{"compound": "Rb3SbTe4", "space_group": "R3c", "system": "without spin polarization", "method": "r2SCAN+rVV10", "density [g/cm³]": 4.44, "cohesive energy [eV/atom]": 2.73}
{"compound": "Zn3SnSe5", "space_group": "P63/mmc", "method": "r2SCAN+rVV10", "density [g/cm³]": 5.40, "energy above competing phases [meV/atom]": 158, "cohesive energy [eV/atom]": 2.99, "states at Fermi level [per eV per atom]": 0.43}
{"compound": "Sn2VO3(BO3)", "space_group": "P-1", "method": "r2SCAN+rVV10", "density [g/cm³]": 5.41, "energy above competing phases [meV/atom]": 29, "cohesive energy [eV/atom]": 5.72}
{"compound": "GaSnSb", "space_group": "P63mc", "method": "r2SCAN+rVV10", "density [g/cm³]": 5.60, "energy above competing phases [meV/atom]": 53, "cohesive energy [eV/atom]": 3.18, "states at Fermi level [per eV per atom]": 0.03}
{"compound": "MgMnF6", "space_group": "R-3", "method": "r2SCAN", "density [g/cm³]": 3.42, "energy above competing phases [meV/atom]": -81, "cohesive energy [eV/atom]": 4.40, "measured": "density = 3.39 g/cm³ (LiSbF6 type, X-ray density)"}
{"compound": "Al2GeTe", "space_group": "I-42d", "method": "r2SCAN+rVV10", "density [g/cm³]": 3.98, "energy above competing phases [meV/atom]": -1, "cohesive energy [eV/atom]": 3.76}
{"compound": "Rh2Al2Bi", "space_group": "P-3m1", "method": "r2SCAN+rVV10", "density [g/cm³]": 8.83, "energy above competing phases [meV/atom]": 40, "cohesive energy [eV/atom]": 5.22, "states at Fermi level [per eV per atom]": 0.21}
{"compound": "Sr3Tm2Si5", "space_group": "P21/m", "method": "r2SCAN", "density [g/cm³]": 4.92, "states at Fermi level [per eV per atom]": 0.363}
{"compound": "VSnAs2", "space_group": "P-1", "method": "r2SCAN+rVV10", "density [g/cm³]": 6.47, "energy above competing phases [meV/atom]": 59, "cohesive energy [eV/atom]": 3.95, "states at Fermi level [per eV per atom]": 0.27}
{"compound": "MnRu3Si4", "space_group": "Im-3m", "method": "r2SCAN", "density [g/cm³]": 8.16, "energy above competing phases [meV/atom]": 91, "cohesive energy [eV/atom]": 5.60, "states at Fermi level [per eV per atom]": 0.38}
{"compound": "LiBe4N3", "space_group": "P21", "method": "r2SCAN", "density [g/cm³]": 2.38, "energy above competing phases [meV/atom]": 2, "cohesive energy [eV/atom]": 5.03}
{"compound": "SrIn2WTe6", "space_group": "P-1", "method": "r2SCAN", "density [g/cm³]": 5.04, "energy above competing phases [meV/atom]": 49, "cohesive energy [eV/atom]": 3.45, "states at Fermi level [per eV per atom]": 0.08}
{"compound": "Ge5OSe4", "space_group": "P21/c", "method": "r2SCAN+rVV10", "density [g/cm³]": 5.15, "energy above competing phases [meV/atom]": 72, "cohesive energy [eV/atom]": 3.80}
{"compound": "ScInN", "space_group": "P4/nmm", "method": "r2SCAN+rVV10", "density [g/cm³]": 5.79, "energy above competing phases [meV/atom]": 226, "cohesive energy [eV/atom]": 5.16, "states at Fermi level [per eV per atom]": 0.23}
{"compound": "wurtzite AlN", "space_group": "P63mc", "method": "r2SCAN", "density [g/cm³]": 3.27, "cohesive energy [eV/atom]": 5.82, "measured": "density = 3.26 g/cm³ (wurtzite, 300 K), cohesive energy = 267 kcal/mol (four-coordinate structure)"}
{"compound": "Mn7Sn", "space_group": "Amm2", "method": "r2SCAN", "density [g/cm³]": 6.59, "energy above competing phases [meV/atom]": 28, "cohesive energy [eV/atom]": 3.23, "states at Fermi level [per eV per atom]": 0.52}
{"compound": "KCo3O4", "space_group": "P3121", "method": "r2SCAN+U", "density [g/cm³]": 4.44, "energy above competing phases [meV/atom]": 53}
{"compound": "Er2Y2Fe2NiCuC4", "space_group": "P-4m2", "method": "r2SCAN", "density [g/cm³]": 7.18, "energy above competing phases [meV/atom]": 25, "states at Fermi level [per eV per atom]": 0.25}
{"compound": "K2ReCl2F4", "space_group": "Cmc21", "method": "r2SCAN", "density [g/cm³]": 3.42, "energy above competing phases [meV/atom]": 22, "cohesive energy [eV/atom]": 4.06}
{"compound": "BaFe2GeSe6", "space_group": "P-1", "method": "r2SCAN", "density [g/cm³]": 4.80, "energy above competing phases [meV/atom]": 75, "cohesive energy [eV/atom]": 3.79}
{"compound": "Cr6TeO12", "space_group": "R-3", "method": "r2SCAN", "density [g/cm³]": 4.70, "cohesive energy [eV/atom]": 4.98, "states at Fermi level [per eV per atom]": 0.277}
{"compound": "Bi2O3", "space_group": "Cmcm", "method": "r2SCAN", "density [g/cm³]": 10.00, "energy above competing phases [meV/atom]": 190, "cohesive energy [eV/atom]": 3.71, "measured": "Bi2O3 (monoclinic, P21/c): cohesive energy = 3.573 eV per atom (0 K); Bi2O3 (α, P21/c): density = 9.2 g/cm³ (directly measured density)"}
{"compound": "NbVSe6", "space_group": "Pm", "method": "r2SCAN+rVV10", "density [g/cm³]": 6.10, "energy above competing phases [meV/atom]": 40, "cohesive energy [eV/atom]": 4.18, "states at Fermi level [per eV per atom]": 0.25}
{"compound": "CdUO4", "space_group": "Cmmm", "system": "without spin polarization", "method": "r2SCAN", "density [g/cm³]": 8.05, "cohesive energy [eV/atom]": 5.64}
{"compound": "Sr2N", "space_group": "R-3m", "method": "r2SCAN+rVV10", "density [g/cm³]": 3.57, "energy above competing phases [meV/atom]": -94, "cohesive energy [eV/atom]": 3.62, "states at Fermi level [per eV per atom]": 0.29, "measured": "density = 3.547 g/cm³ (X-ray)"}
{"compound": "Nb4P3N", "space_group": "P63/mmc", "system": "without spin polarization", "method": "r2SCAN+rVV10", "density [g/cm³]": 6.78, "cohesive energy [eV/atom]": 6.42, "states at Fermi level [per eV per atom]": 0.278}
{"compound": "Sm2O3", "space_group": "R-3c", "method": "r2SCANh", "density [g/cm³]": 7.34, "energy above competing phases [meV/atom]": 50, "measured": "Sm2O3 (monoclinic, C2/m): density = 7.68 g/cm³"}
{"compound": "HfMnGe", "space_group": "P-62m", "method": "r2SCAN", "density [g/cm³]": 10.23, "energy above competing phases [meV/atom]": -129, "cohesive energy [eV/atom]": 5.12, "states at Fermi level [per eV per atom]": 0.39}
{"compound": "ScAlZrSe5", "space_group": "Pmn21", "method": "r2SCAN+rVV10", "density [g/cm³]": 4.38, "energy above competing phases [meV/atom]": 40, "cohesive energy [eV/atom]": 4.91}
{"compound": "Li2MgCdHfO5", "space_group": "P1", "method": "r2SCAN", "density [g/cm³]": 6.51, "energy above competing phases [meV/atom]": 39, "cohesive energy [eV/atom]": 5.26}
{"compound": "Zn3InSi", "space_group": "P4/mmm", "method": "r2SCAN", "density [g/cm³]": 6.34, "energy above competing phases [meV/atom]": 153, "cohesive energy [eV/atom]": 2.15, "states at Fermi level [per eV per atom]": 0.25}
{"compound": "NbMo3Fe4Si3P", "space_group": "Pm", "method": "r2SCAN", "density [g/cm³]": 7.64, "cohesive energy [eV/atom]": 5.35, "states at Fermi level [per eV per atom]": 0.752}